Crystal & Symmetry & Case & Method & Remark & Result \\
\hline
Ga$_{3}$In$_{3}$P$_{4}$Sb$_{2}$ & P1 & neutral missing gallium atom (VGa) (next to 1 In, 1 P and 2 Sb), 36-atom cell, chemical potentials of the pure elements & MACE-MPA-0 (machine-learned potential) & - & energy of formation 0.99 eV \\
arsenopyrite-type RhP2 & P21/c & Ni substituting for Rh, 1 in 12 & r2SCAN & - & calculated energy gap between occupied and unoccupied states 0.000 eV \\
FeMnSc$_{2}$CGe$_{2}$ & Cm & (010) face, 3.7 Å thick film & PBEsol & - & E$_{surf}$ 2.08 J/m2 \\
Al$_{6}$Ag$_{6}$Y$_{2}$La & Fmmm & - & PET-OMat-S (machine-learned potential) & - & VRH shear modulus G 15.85 GPa; Hill Young's modulus E$_{H}$ 44.59 GPa; frequency of the highest optical mode at Γ in the computed cell 276.8 1/cm; mixing energy relative to YAg$_{2}$Al$_{2}$ and LaAg$_{2}$Al$_{2}$ in the I4/mmm structure 2.229 meV atom⁻¹; Hill-averaged Poisson ratio 0.407; v$_{L}$ (polycrystal) 4.102 km/s \\
MoTiSi & Pnma & (001) face, 16.1 Å thick film & r2SCAN & - & work function φ 4.43 eV \\
FeBe$_{12}$ & I4/mmm & neutral missing iron atom (VFe), 52-atom supercell & PBEsol & - & density of states within about 0.4 eV of the Fermi energy 0.178 states/eV per atom \\
Co3Pt2Ni4 & C2/m & - & EAM (force field) & without LO-TO splitting & ω$_{max}$(Γ) 286 1/cm \\
Y3Sc4N7 & I4mm & - & rVV10 & doubtful: it includes the strain energy of another functional's geometry & E$_{form}$ -1.89 eV per atom \\
Nb2WS5Se & Cm & neutral W vacancy, 36-atom cell & r2SCAN+D3(BJ) & - & mean outward relaxation of the nearest neighbours around the defect 0.113 Å; max. displacement of host atoms 0.180 Å \\
SrCa2Te3 & P-3m1 & - & PBEsol & without LO-TO splitting & ω$_{max}$(Γ) 216 1/cm \\
Zr3Ti2N5 & Immm & (010) surface, 4.4 Å film & LDA & - & work function φ 3.06 eV \\
Al$_{5}$InP$_{2}$As$_{4}$ & Pm & neutral interstitial oxygen (O$_{\mathrm{i}}$), 24-atom supercell & r2SCAN & - & max. displacement of host atoms 0.406 Å \\
Ag$_{4}$Pd$_{5}$Pt & P4/mmm & - & MACE-MPA-0 (machine-learned potential) & - & bulk modulus B 121 GPa \\
NiPt$_{2}$Fe & P4/mmm & cadmium dopant on a nickel site (CdNi), 25% Cd doping & optB88-vdW & - & density of states within about 0.4 eV of the Fermi energy 0.984 states/eV per atom; spin polarization near the Fermi level -57.09 %; total spin magnetic moment of the cell 17.28 μ_B; largest local magnetic moment (spin contribution) 3.088 μ_B \\
GaRuMg & I4mm & (110) face, 6.7 Å thick film & PBEsol & - & E$_{surf}$ 1.59 J/m2 \\
AgScSrSeTe$_{2}$ & Cmcm & neutral silver on the selenium site (AgSe), 36-atom cell, chemical potentials of the pure elements & PBEsol & - & energy of formation 2.94 eV \\
potassium chromite (KCrO$_{2}$) & P6$_{3}$/mmc & (11$\bar{2}$0) face, 4.6 Å thick film & HSEsol & not the ground state & conduction band minimum below the vacuum level 1.19 eV \\
Ag$_{3}$Au$_{2}$Mg$_{2}$ & C2/m & (100) face, 8.8 Å thick film & PBEsol & - & work function φ 3.59 eV \\
dicopper tin trisulfide (Cu$_{2}$SnS$_{3}$) & Fdd2 & (010) face, 17.1 Å thick film & r2SCAN & - & average nearest-neighbour interatomic distance 2.298 Å; vertical distance between the film's topmost and bottommost nuclei 15.69 Å; shortest interatomic contact 2.208 Å \\
Sn$_{2}$Sr$_{5}$ & C2/c & (001) face, 8.4 Å thick film & r2SCAN & - & conduction band minimum below the vacuum level 2.75 eV \\
AlSCl & P3m1 & sheet, 2 layers & LDA & - & cleavage energy E$_{cl}$ 0.22 J/m2 \\
BaGaAl & P-6m2 & (11-20) surface, 4.4 Å film & MACE-MPA-0 (machine-learned potential) & - & E$_{surf}$ 0.66 J/m2 \\
TiAg$_{2}$MgSe$_{4}$ & I$\bar{4}$ & (100) face, 14.8 Å thick film & PBEsol & - & E$_{vac}$ − E$_{VBM}$ 6.00 eV \\
BiSO & I4/mmm & (100) face, 5.9 Å thick film & r2SCAN+D3(BJ)-ATM & - & E$_{surf}$ 0.86 J/m2 \\